HSE06 predicts that Hf2Au3(110) surface (space group I4/mmm) (9.8 Å thick) has an electron work function of 4.4 eV. r2SCAN predicts that TaRh6Pt5(010) surface (space group Cmmm) (11.6 Å thick) has an electron work function of 5.2 eV. HISS predicts that LaPdCuSn2(100) surface (space group P4/nmm) (4.5 Å thick) has an electron work function of 4.3 eV. TASK predicts that Y5ZrN6(010) surface (space group C2/m) (15.3 Å thick) (remark: doubtful) has an electron work function of 2.2 eV. r2SCAN predicts that Nb3C2(0001) surface (space group R-3c) (10.0 Å thick) has an electron work function of 4.7 eV. HSE06 predicts that AuAgSn2(001) surface (space group P2_1/m) (7.0 Å thick) has an electron work function of 4.0 eV. r²SCAN+SOC gives Nb2WCN2(11-20) surface (space group P-6m2) (7.3 Å thick) an electron work function of 4.3 eV. r2SCAN gives TiCu2(100) surface (space group Cmcm) (15.7 Å thick) an electron work function of 4.9 eV. vdW-DF3-opt2 predicts that ZrPd2In(110) surface (space group P4/mmm) (4.8 Å thick) has an electron work function of 4.3 eV. HSE06 gives the (100) surface of La4SnSe3 (space group I4/mmm) (6.1 Å film) an electron work function of 2.9 eV. HSE06 predicts that the (100) surface of CaIrGa3 (space group I4mm) (6.3 Å film) (remark: doubtful: the cell's symmetry or starting geometry may have kept it from a lower structure) has an electron work function of 3.9 eV. HSE12s predicts that YNi2In(10-10) surface (space group P6_3/mmc) (3.8 Å thick) has an electron work function of 3.1 eV. PBEsol gives a (0001) surface slab of Cu3Sn (approximately 8 Å thick, with Al on the outermost Sn sites) an electron work function of 4.8 eV. LDA predicts that a (001) surface slab of hafnium monosilicide (HfSi) (around 8 Å in thickness) has an electron work function of 4.3 eV. optPBE-vdW predicts that the (100) face of plutonium oxybromide (PuOBr) (space group P4/nmm) (8.1 Å thick) (remark: doubtful) has an electron work function of 3.8 eV. r2SCAN gives CoNi3(11-20) surface (space group P-6m2) (3.7 Å thick) an electron work function of 4.3 eV. optB88-vdW predicts that Zr2AuAg(100) surface (space group I4/mmm) (10.6 Å thick) has an electron work function of 4.0 eV. r2SCAN gives ScMnPt2(100) surface (space group I4/mmm) (6.1 Å thick) an electron work function of 4.0 eV. HSE06 predicts that the (101) surface of Nb5AlSn2 (space group I4/mcm) (6.9 Å film) has an electron work function of 4.0 eV. r2SCAN gives inverse Heusler Fe2CoAl(110) surface (8.0 Å thick) an electron work function of 4.7 eV. r2SCAN predicts that Sc3CoAl3Sn2(10-10) surface (space group P-62m) (6.0 Å thick) has an electron work function of 4.0 eV. PBEsol gives a (100) film of PdAu (about 9 Å thick ({0001} on the underlying hexagonal axes), with Cu for the outermost Au) an electron work function of 5.1 eV. PBEsol predicts that Ti3Mo5(010) surface (space group C2/m) (11.2 Å thick) has an electron work function of 4.6 eV. PBEsol gives a (110) surface slab of Mg2AuAg (approximately 9 Å thick, with Cu on the outermost Ag sites) an electron work function of 4.0 eV.